Simulation summary

crystal, symmetry, system, method, remark, result
SnGe9, Imm2, -3% biaxial strain in the (100) plane, r²SCAN, doubtful, electronic density of states near the Fermi level (within about 0.2 eV) 0.014 states/eV per atom
Bi2MnAlO6, I4/m, -, DFT-LDA, -, magnetic moment per atom 0.39 μB per atom